DFT results

Compound	Symmetry	Case	Functional	V/N [Å³/atom]
Bi3Te2Se	P3m1, No. 156	+1% biaxial strain parallel to (0001)	DFT-LDA	31.7
1T-HfSe2	P-3m1, No. 164	+1% biaxial strain parallel to (0001)	DFT-LDA	23.7
B6P	R-3m, No. 166	-	DFT (PBEsol)	8.7
FeSi-type RuSi	-	-	DFT (PBEsol)	12.9